Computed values

r²SCAN+rVV10//rev-vdW-DF2 gives the reaction Ru(CH3NC(CH3)NCH2)(Me-amd)(CO)2* → Ru(Me-amd)(CO)2* + CH3NC(CH3)NCH2* on Ru(0001) (Me-amd: N,N'-dimethylacetamidinate) (remark: the same calculation in rev-vdW-DF2 missed its lab check; the barrier may be far too high, as the path may not begin at the reactant's lowest pose; no saddle, as the path falls straight to the products) an E_max(proposed path) − E(adsorbed reactant) of 0.33 eV. r2SCAN meta-GGA gives a Ga atom (bonded to 4 O at 1.83 to 1.87 Å) in amorphous oxide with a metal composition of In:Ga:Zn = 1:3:6 (quenched sample no. 2, free of defects) (remark: such values missed their lab check; a learned potential made the glass) a gallium-71 quadrupolar coupling C_Q of 14.6 MHz and an electric field gradient asymmetry parameter of 0.81. r²SCAN+rVV10 gives hydroxylated anatase TiO2(001) (4.7 terminal OH per nm²) with adsorbed C2H4 (molecular adsorption, coverage 0.78 nm⁻²) (remark: not checked against measurements; the real surface's reconstruction is left out) an adsorption energy, negative when adsorption is favourable of -0.39 eV. r2SCAN meta-GGA predicts that a Ga atom (with a share of the trapped electrons; neighbours O at 1.91, 1.92 and 1.96 Å; nearest metal Ga at 2.57 Å; 1.44 Å from the defect) at an O vacancy (charge 0; the missing O was bonded to 3 Ga; nearest metals Ga at 1.4 Å, Ga at 1.5 Å, Ga at 2.3 Å, Ga at 2.7 Å and Ga at 3.4 Å) in a-In-Ga-O (cation ratio In:Ga = 1:5) (remark: a learned potential made the glass; includes a lasting rearrangement of the glass) has a gain ΔN_s in sphere-integrated s-state occupation, referenced to the same atom in the defect-free system of 0.12.